First-principles data

TlCl in Fm-3m / GGA-PBE (remark: doubtful) / longitudinal speed of sound in a polycrystal: 2.230 km/s / transverse speed of sound in a polycrystal: 1.109 km/s / elastic Debye temperature: 113.7 K; vs measured: TlCl (CsCl type, Pm-3m): transverse speed of sound 1.159 km/s (298 K, Hill average from single-crystal constants, ultrasonic pulse), Debye temperature 125.6 K (300 K, from elastic constants, Hill average from single-crystal constants); TlCl (Pm-3m): longitudinal speed of sound 2.26 km/s (298 K)
CoAgCu in P3m1, +3% shear strain between [11-20] and [0001] / EAM (force field) / energy relative to the unstrained cell: 1.299 meV/atom / shear stress: 1.011 GPa
PtNiAl3 in P3m1 / SevenNet-0 (machine-learned potential) / volume: 15.1 Å³/atom
CdCl2-type CdBr2 / PBE+D3 / volume: 29.6 Å³/atom
FeTeSe in Pmn21, uniaxial strain ∥ [010]: +1.5% / AM05 (remark: doubtful: the gap is so narrow that the bands may be crossed or inverted) / calculated band gap: 0.12 eV
CsPbI3 in P4/mbm, -1.5% biaxial strain in the (001) plane / GGA-PBEsol / lattice constant a: 8.462 Å / lattice constant c: 6.412 Å / density: 5.215 g/cm³ / mean distance to the nearest neighbour: 3.281 Å / shortest distance from Pb to its first shell of neighbours: 3.123 Å / longest distance from Pb to its first shell of neighbours: 3.206 Å; vs measured: unstrained CsPbI3 (β, tetragonal perovskite, P4/mbm): a = 8.827, c = 6.299 Å (high-temperature phase)
PtGe2 in P6/mmm / GGA-PBE / density: 10.82 g/cm³ / mean distance to the nearest neighbour: 2.720 Å / lattice constant a: 4.621 Å / lattice constant c: 2.824 Å / shortest distance from Pt to another atom: 2.824 Å
MnCoNi in P3m1 / MEAM (force field) / lowest optical phonon at the zone centre (negative if imaginary): 113.7 cm⁻¹
antifluorite Mg2Sn in Fm-3m / r²SCAN / density: 3.614 g/cm³ / mean distance to the nearest neighbour: 2.923 Å / lattice constant a: 6.750 Å / mean distance from the Sn site to its 8 nearest neighbours: 2.923 Å; vs measured: density 3.592 g/cm³, a = 6.76 Å (cF12)
TlI in F-43m / r²SCAN (remark: doubtful: it includes the strain energy of another functional's geometry) / formation energy: -0.72 eV/atom; vs measured: TlI (II, Cmcm): formation enthalpy -124 kJ/mol (298 K)
SrCl2 in Pnnm / r²SCAN (remark: without LO-TO splitting) / highest zone-center phonon frequency: 231 cm-1
ZnNi2O4 in Fd-3m / GGA-PBEsol / density: 6.034 g/cm³ / mean distance to the nearest neighbour: 1.940 Å / lattice constant a: 8.160 Å